Calculated properties

| Compound | Case | Method | Remark | NQCC C_Q for ¹⁷O [MHz] |
|---|---|---|---|---|
| InGaZnO<sub>4</sub> in the amorphous phase | O atom (bonded to 2 In and 2 Zn; 2.70 Å from the defect) at an O vacancy (charge +2; the missing O was bonded to 2 In and 1 Zn; nearest metals Zn at 2.0 Å, In at 2.1 Å, In at 2.3 Å, Zn at 2.7 Å and Zn at 3.1 Å) | HSE06 on r²SCAN geometries | such values missed their lab check; a learned potential made the glass | -2.86 |